DFT results

Within MACE-MPA-0 (machine-learned potential), a neutral vacancy on the Zn sublattice (VZn) (site 5 of 7) in MgZn7O8 (No. 8) (supercell size: 32 atoms, reference: pure elements) is found to have a ΔEf of 4.56 eV. A neutral vacancy on the As sublattice (VAs) (next to 4 Al) in InAl5As3Sb3 (No. 156) (supercell size: 36 atoms, reference: pure elements) was studied in PBEsol, where its ΔEf equals 3.40 eV. A neutral Ti-on-Zr antisite (site 2 of 2) in Zr3Ti2N5 (I4/mmm) (50-atom cell, from the pure elements) was studied in HSE06 (remark: doubtful: it includes the strain energy of another functional's geometry), where its ΔEf equals 0.21 eV. A neutral vacancy on the P sublattice (VP) (site 3 of 4) in InAl6P7 (No. 119) (supercell size: 28 atoms, reference: pure elements) was studied in PET-OMAD-S+D3(BJ) (machine-learned potential), where its ΔEf equals 3.61 eV. Within PBEsol, a neutral Mg vacancy in MgSc2RuC (P4/mmm) (30-atom cell, from the pure elements) is found to have a ΔEf of 1.36 eV. Within rVV10, a neutral Sn-on-Se antisite (site 1 of 4) in SnPtSe4 (P-3m1) (48-atom cell, from the pure elements) is found to have a ΔEf of 0.05 eV. Within PBEsol, the neutral Ga self-interstitial (Ga_{i}) in Ba2In5Ga3 (No. 115) (supercell size: 30 atoms, reference: pure elements) is found to have a ΔEf of 1.58 eV. A neutral Ge-on-V antisite in V6WGe (Pm-3) (32-atom cell, from the pure elements) was studied in PET-OMat-S (machine-learned potential), where its ΔEf equals 0.21 eV. A neutral vacancy on the Hf sublattice (VHf) in Hf2Zr3MoN6 (No. 157) (supercell size: 36 atoms, reference: pure elements) was studied in PET-OMat-S (machine-learned potential), where its ΔEf equals 4.04 eV. A neutral vacancy on the Sb sublattice (VSb) in Hf3Pd4Bi2Sb2 (No. 42) (supercell size: 33 atoms, reference: pure elements) was studied in PET-MAD-S 1.6 (machine-learned potential), where its ΔEf equals 3.66 eV. A neutral Al vacancy (site 1 of 4) in BaAl4Se7 (Pc) (24-atom cell, from the pure elements) was studied in PBEsol, where its ΔEf equals 3.56 eV. Within PET-OMat-S (machine-learned potential), neutral antisite Y on the Ni sublattice (YNi) in YNi2GeP (No. 107) (supercell size: 25 atoms, reference: pure elements) is found to have a ΔEf of 2.38 eV. A neutral Si vacancy (site 6 of 11) in Ge3Si11C2 (P1) (32-atom cell, from the pure elements) was studied in SevenNet-0 (machine-learned potential), where its ΔEf equals 0.73 eV. The neutral Ti self-interstitial (Ti_{i}) in Ti2Pd2InSb (No. 43) (supercell size: 24 atoms, reference: pure elements) was studied in PET-OMat-S (machine-learned potential), where its ΔEf equals 0.42 eV. Within PBEsol, a neutral Hf vacancy in Hf3Ta2Ge3 (P63/mcm) (32-atom cell, from the pure elements) is found to have a ΔEf of 2.76 eV. A neutral H interstitial in Ga4P3As (Cc) (32-atom cell, from the pure elements) was studied in SevenNet-0 (machine-learned potential), where its ΔEf equals 0.63 eV. Within MS-PBEl, a neutral vacancy on the As sublattice (VAs) (site 2 of 7) in In4Ga3As7 (No. 1) (supercell size: 28 atoms, reference: pure elements) (remark: doubtful: it includes the strain energy of another functional's geometry) is found to have a ΔEf of 2.69 eV. Within PET-OMat-S (machine-learned potential), a neutral vacancy on the W sublattice (v_{W}) (next to 5 V and 9 W) in V3W5 (No. 123) (supercell size: 32 atoms, chemical potential limit: V-rich) is found to have a ΔEf of 3.65 eV. A neutral vacancy on the Mg sublattice (VMg) (14-fold site) in Mg3ZrPd4 (No. 123) (supercell size: 32 atoms, reference: pure elements) was studied in revTPSS (remark: doubtful: it includes the strain energy of another functional's geometry), where its ΔEf equals 2.43 eV. Within PET-OMat-S (machine-learned potential), neutral antisite Hf on the Cu sublattice (HfCu) in HfCu4Zn (No. 216) (supercell size: 24 atoms, reference: pure elements) is found to have a ΔEf of 1.67 eV. A neutral Ca interstitial in Ca3Ag2Al9 (C2/m) (28-atom cell, from the pure elements) was studied in MS-PBEl (remark: doubtful: it includes the strain energy of another functional's geometry), where its ΔEf equals 2.45 eV. A neutral vacancy on the Se sublattice (VSe) in TaSnS3Se (No. 156) (supercell size: 24 atoms, reference: pure elements) was studied in revTPSS (remark: doubtful: it includes the strain energy of another functional's geometry), where its ΔEf equals 2.38 eV. Within HSE06, a neutral vacancy on the Hf sublattice (VHf) in Hf2Pt9Bi (No. 123) (supercell size: 24 atoms, reference: pure elements) (remark: doubtful: it includes the strain energy of another functional's geometry) is found to have a ΔEf of 5.42 eV. A neutral Al vacancy (site 3 of 3) in Ti7CuAl6 (P2/m) (28-atom cell, from the pure elements) was studied in PBEsol, where its ΔEf equals 2.79 eV. Within r2SCAN, a neutral vacancy on the Ru sublattice (VRu) (site 4 of 5) in Ru5Rh4Pt (No. 6) (supercell size: 40 atoms, reference: pure elements) is found to have a ΔEf of 1.46 eV. Within PBEsol, a neutral vacancy on the Se sublattice (VSe) (site 3 of 4) in RbTi5Se8 (No. 12) (supercell size: 28 atoms, reference: pure elements) (remark: doubtful: it relaxed to a cell whose proportions differ from the given one's by over 8%) is found to have a ΔEf of 3.47 eV. Within PBEsol, a neutral vacancy on the Co sublattice (VCo) in Ca2CoCuN2 (No. 47) (supercell size: 24 atoms, reference: pure elements) is found to have a ΔEf of 1.79 eV. Within r2SCAN+SOC, neutral antisite Al on the Ga sublattice (AlGa) in In3Ga2AlAs6 (No. 25) (supercell size: 24 atoms, reference: pure elements) (remark: doubtful: it includes the strain energy of another functional's geometry) is found to have a ΔEf of -0.39 eV. Within r2SCAN+rVV10, a neutral vacancy on the vanadium sublattice (v_{V}) in SrVNiAs2 (No. 119) (supercell size: 25 atoms, reference: pure elements) (remark: doubtful: it includes the strain energy of another functional's geometry) is found to have a ΔEf of 1.29 eV. Within r2SCAN+D4, a neutral vacancy on the O sublattice (VO) (site 4 of 5) in Cd2In2O5 (No. 160) (supercell size: 36 atoms, reference: pure elements) is found to have a ΔEf of 2.87 eV. Within r2SCAN+SOC, a neutral vacancy on the Pd sublattice (VPd) in Pd2InO4 (No. 88) (supercell size: 28 atoms, reference: pure elements) (remark: doubtful: it includes the strain energy of another functional's geometry) is found to have a ΔEf of 4.46 eV. Within r2SCAN+D4, a neutral Ga vacancy (site 6 of 6) in InGa6P7 (R3m) (42-atom cell, from the pure elements) (remark: doubtful: it includes the strain energy of another functional's geometry) is found to have a ΔEf of 4.84 eV.